Q: What does PBEsol give for the neutral point defect Mn_Si in MnNi2Si [Fm-3m] (32-site supercell, all Δμ = 0 relative to the elemental phases)?
A: The formation enthalpy is 1.99 eV.

Task: estimate the PBEsol result for the neutral point defect V_Mg in magnesium germanium nitride [R-3m] (28-site supercell, all Δμ = 0 relative to the elemental phases).
Answer: formation enthalpy 5.24 eV

Task: estimate the PBE+D4 result for the neutral point defect Cd_Zn in CdZnS2 [P63mc] (32-site supercell, all Δμ = 0 relative to the elemental phases) (remark: doubtful: it includes the strain energy of another functional's geometry).
Answer: formation enthalpy 0.22 eV

Q: What does PBEsol give for the neutral point defect Li_i in Sc2InN3 [P-3m1] (48-site supercell, all Δμ = 0 relative to the elemental phases)?
A: The formation enthalpy is 2.28 eV.

Task: estimate the PET-OMat-S (machine-learned potential) result for the neutral point defect Co_Si in B20 cobalt monosilicide [P213] (silicon-rich, 32 atoms/cell).
Answer: formation enthalpy 3.01 eV

Task: estimate the LDA result for the neutral point defect V_Ti (next to 12 Co and 4 Ti) in Ti3NbCo8 [P-4m2] (24-site supercell, all Δμ = 0 relative to the elemental phases) (remark: doubtful: it includes the strain energy of another functional's geometry).
Answer: formation enthalpy 3.32 eV

Q: What does PBE+D3(BJ) give for the neutral point defect Se_Ge in SnGeSe4 [P-3m1] (24-site supercell, all Δμ = 0 relative to the elemental phases)?
A: The formation enthalpy is 0.72 eV.

Task: estimate the MACE-MPA-0 (machine-learned potential) result for the neutral point defect O_i in palladium [Fm-3m] (27-site supercell, all Δμ = 0 relative to the elemental phases).
Answer: formation enthalpy 1.45 eV

Q: What does SevenNet-l3i5 (machine-learned potential) give for a neutral Sn vacancy (site 2 of 2) in Sn3GeO8 [Immm] (24-atom cell, from the pure elements)?
A: The formation enthalpy is 11.55 eV.

Task: estimate the rev-vdW-DF2 result for the neutral point defect V_Hf (5-fold site) in Hf4CN2 [I-4m2] (35-site supercell, all Δμ = 0 relative to the elemental phases) (remark: doubtful: it includes the strain energy of another functional's geometry).
Answer: formation enthalpy 4.68 eV

Task: estimate the PBE result for the neutral point defect W_Mo in WMoN2 [Imm2] (32-site supercell, all Δμ = 0 relative to the elemental phases).
Answer: formation enthalpy 0.47 eV

Q: What does MACE-MPA-0 (machine-learned potential) give for the neutral point defect N_i in chi-WCo3 (tungsten-rich, 24 atoms/cell)?
A: The formation enthalpy is 0.75 eV.

Q: What does LDA give for a neutral S vacancy (site 1 of 3) in WMoS3Te [P3m1] (24-atom cell, from the pure elements) (remark: doubtful: it includes the strain energy of another functional's geometry)?
A: The formation enthalpy is 4.05 eV.

Task: estimate the MACE-MPA-0 (machine-learned potential) result for a neutral Mo-on-Te antisite in 2H-MoTe2 [P63/mmc] (24-atom cell, Mo-rich) (remark: doubtful: it includes the strain energy of another functional's geometry).
Answer: formation enthalpy 2.86 eV

Task: estimate the PBE result for the neutral point defect Li_i in Ga3PAsSb [P3m1] (24-site supercell, all Δμ = 0 relative to the elemental phases) (remark: doubtful: it includes the strain energy of another functional's geometry).
Answer: formation enthalpy 0.48 eV

Task: estimate the PET-OMat-S (machine-learned potential) result for the neutral point defect Ga_P (site 3 of 4) in InGa3Al2P6 [R3] (24-site supercell, all Δμ = 0 relative to the elemental phases).
Answer: formation enthalpy 2.46 eV